Task: estimate the hybrid DFT (HSE06) result for C<sub>14</sub>H<sub>14</sub>Cl<sub>2</sub>N<sub>4</sub>O<sub>4</sub> in P2<sub>1</sub>/c.
Answer: calculated min. direct gap 2.97 eV and calculated E<sub>g</sub>^SOC 2.97 eV

Q: What does DFT (r2SCAN) give for Ge<sub>4</sub>IrRh in C2/c?
A: The interband contribution to ε<sub>2</sub> at 0.5 eV is 48, the interband contribution to ε<sub>2</sub> at 0.75 eV is 31, the interband contribution to ε<sub>2</sub> at 1 eV is 30, the interband contribution to ε<sub>2</sub> at 1.25 eV is 32, the interband contribution to ε<sub>2</sub> at 1.5 eV is 24 and the interband contribution to ε<sub>2</sub> at 2 eV is 14.

Q: What does DFT (r2SCAN) give for AsCeS in Pnma (remark: metallic, and in good metals electrons carry most of the heat)?
A: The B/G is 1.45, the speed of longitudinal sound waves is 4.76 km s⁻¹, the shear wave velocity is 2.85 km s⁻¹, the v<sub>m</sub> is 3.16 km s⁻¹, the θ<sub>Debye</sub> is 330 K and the minimum lattice thermal conductivity is 0.72 W m-1 K-1.

Q: What does DFT (r2SCAN) give for Al<sub>8</sub>GeRh<sub>2</sub> in C2/m?
A: The R(450 nm) is 62 %, the R(550 nm) is 59 %, the R(633 nm) is 60 % and the R(650 nm) is 60 %.